| Formula | Case | Method | Remark | Piezoelectric tensor component e33 [C/m2] | Piezoelectric tensor component e31 [C/m2] | Piezoelectric tensor component e15 [C/m2] | Effective piezoelectric stress coefficient e31,f of a clamped film [C/m2] |
|---|---|---|---|---|---|---|---|
| zirconium-doped wurtzite Al0.75Sc0.25N (6.25% of the cation sites) with 2.08% compensating cation vacancies | (0001) thin film under 0% biaxial strain, one quasirandom Al32Sc12Zr3N48 supercell, monodomain state | r²SCAN+rVV10 | not checked against measurements | 2.69 | -0.67 | -0.22 | -2.22 |
| calcium- and germanium-codoped wurtzite AlN, with 16.7% and 16.7% of cation sites occupied, respectively | σ = 0, monodomain, single SQS configuration, Al32Ca8Ge8N48 | r2SCAN | not checked against measurements | 1.09 | -0.53 | -0.34 | -0.90 |